Mn2InAl (P4/mmm)
functional: DFT-PBEsol
stiffness matrix element C12: 59.09 GPa
stiffness matrix element C13: 95.24 GPa
stiffness matrix element C33: 166.1 GPa
stiffness matrix element C44: 92.49 GPa
largest local spin magnetic moment μ$_{spin}$: 2.465 μ_B
Poisson's ratio (Voigt–Reuss–Hill average): 0.258

K$_2$TlCl$_3$ (Immm, no. 71), +1.5% biaxial strain in the (100) plane
functional: DFT-HSE06
volume: 33.4 Å³ per atom